{"compound": "bare Si(111), with adatoms and rest atoms (2×2)", "system": "surface Si atom (bonded to 4 Si, and to O of the adsorbate; 0.2 Å above the adsorbate-free surface's top heavy atom) beside intact adsorbed acetylacetone (enol), coverage 0.65 per nm²", "method": "r2SCAN ΔSCF on r2SCAN+rVV10 geometries", "remark": "the real surface's full reconstruction is left out; at best metastable, as a reacted form is lower", "BE(Si 2p3/2) relative to E_vac of the surface prior to adsorption (single-line experimental calibration) [eV]": 105.05, "Si 2p3/2 relative binding energy (substrate line set to zero) [eV]": 0.97, "Si 2p3/2 XPS shift due to initial-state effects, measured from the substrate's own peak [eV]": 0.97, "final-state (screening) contribution to the Si 2p3/2 binding energy shift from the substrate line [eV]": 0.00}
{"compound": "pristine β-Si3N4(0001)", "system": "surface Si atom (bonded to 3 N, and to N of the adsorbate; 0.4 Å below the adsorbate-free surface's top heavy atom) beside intact adsorbed NF3, 0.67 nm⁻² coverage", "method": "r2SCAN ΔSCF on r2SCAN+rVV10 geometries", "remark": "its lab check passed, but had no case like this; the surface is metastable, as it has a lower form; at best metastable, as a reacted form is lower", "BE(Si 2p3/2) relative to E_vac of the surface prior to adsorption (single-line experimental calibration) [eV]": 107.41, "Si 2p3/2 relative binding energy (substrate line set to zero) [eV]": 0.60, "Si 2p3/2 XPS shift due to initial-state effects, measured from the substrate's own peak [eV]": 0.60, "final-state (screening) contribution to the Si 2p3/2 binding energy shift from the substrate line [eV]": 0.00}
{"compound": "bare C54-TiSi2(001)", "system": "Si atom (bonded to 3 H and N, and to Ti of the surface) of intact adsorbed SiH3(NiPr2), coverage 0.64 per nm²", "method": "r2SCAN ΔSCF on r2SCAN+rVV10 geometries", "remark": "its lab check passed, but had no case like this; the thin slab distorts; the surface is metastable, as it has a lower form; a bond of the surface opens", "Si 2p3/2 core-level binding energy relative to EF (calibrated against one experimental peak) [eV]": 100.28, "Si 2p3/2 relative binding energy (substrate line set to zero) [eV]": 1.30, "Si 2p3/2 XPS shift due to initial-state effects, measured from the substrate's own peak [eV]": 0.62, "final-state (screening) contribution to the Si 2p3/2 binding energy shift from the substrate line [eV]": 0.68}
{"compound": "clean Si0.5Ge0.5(100)-p(2×2) with buckled dimers", "system": "surface Si atom (bonded to 3 Ge, and to O of the adsorbate; 1.6 Å below the adsorbate-free surface's top heavy atom) beside reacted N2O (split into N2 (with no bond to the surface) and O (on Si)), 0.82 nm⁻² coverage", "method": "PBEsol ΔSCF on r2SCAN+rVV10 geometries", "remark": "one random arrangement of the alloy; other products may be lower", "BE(Si 2p3/2) relative to E_vac of the surface prior to adsorption (single-line experimental calibration) [eV]": 104.95, "Si 2p3/2 relative binding energy (substrate line set to zero) [eV]": 0.66}